| Formula | Symmetry | Case | Theory | Remark | Result | experiment |
|---|---|---|---|---|---|---|
| Ca/Ta co-substituted GaN in the layered hexagonal phase, kept flat, with cation-site fractions of 8.33% and 4.17%, respectively | - | zero pressure, one Ga42Ca4Ta2N48 SQS | PBEsol | not checked against measurements | a lattice parameter 3.381 Å; c-axis lattice parameter 4.680 Å | - |
| strontium titanium oxide SrTiO3 | Pm-3m, #221 | cubic perovskite structure | r2SCAN | in r2SCAN the structure is unstable, or nearly so, even before it's strained | unit-cell parameter a 3.906 Å | a = 3.905 Å (cubic perovskite, bulk) |
| polar orthorhombic (Pca21) Hf0.5Zr0.5O2 with Sc on 12.5% of the cation sites and compensating vacancies on 3.12% of the O sites | - | (001)-oriented film at -2% biaxial strain, single Hf14Zr14Sc4O62 special quasirandom structure | LDA | not checked against measurements; the polar phase is strongly distorted | a lattice parameter 5.039 Å; b lattice parameter 4.906 Å; c-axis lattice parameter 5.098 Å | - |
| polar orthorhombic (Pca21) HfO2 with Er on 6.25% of the cation sites and compensating vacancies on 1.56% of the O sites | - | (111)-oriented film at -2% biaxial strain, single Hf30Er2O63 special quasirandom structure | r2SCAN | not checked against measurements | a lattice parameter 5.208 Å; b lattice parameter 5.010 Å; c-axis lattice parameter 5.065 Å | - |